Computed values

According to r2SCAN, NaPtO5S (C2/c, monoclinic) has an effective electron mass in the c direction of 0.12 mₑ.

According to r2SCAN, V2ZnSrO7 (P2_1/c, monoclinic) has a me* (20° from [101]) of 2.7 mₑ, an electron effective mass along b of 4.1 mₑ and a me* (15° from [10−1]) of 7.7 mₑ.

According to r2SCAN, NpCuKS3 (Cmcm, orthorhombic) has an effective electron mass in the c direction of 2.6 mₑ, an electron effective mass along the a axis of 2.7 mₑ and an electron effective mass along b of 28 mₑ.

According to r2SCAN, ScAuO3 (Cmmm, orthorhombic) has an electron effective mass along b of 2.3 mₑ, an electron effective mass along the a axis of 4.2 mₑ and an effective electron mass in the c direction of 5.7 mₑ.

At the r2SCAN+U level, Fe3O10P2 (P2_1/c, monoclinic) shows an electron effective mass along b of 10 mₑ and a me* (9° from [101]) of 29 mₑ.

According to r2SCAN, CrBa2HO3 (Immm, orthorhombic) has an electron effective mass along the a axis of 0.23 mₑ and an electron effective mass along b of 7.6 mₑ.

According to r2SCAN+rVV10, NaKCs2Se2 (Ibam, orthorhombic) has an electron effective mass along the a axis of 0.28 mₑ, an electron effective mass along b of 0.28 mₑ and an effective electron mass in the c direction of 0.29 mₑ.

According to r2SCAN, Ca3EuZr4O12 (Pm) has a me* (7° from [10−1]) of 0.81 mₑ, an electron effective mass along b of 0.83 mₑ and a me* (9° from [101]) of 1.7 mₑ.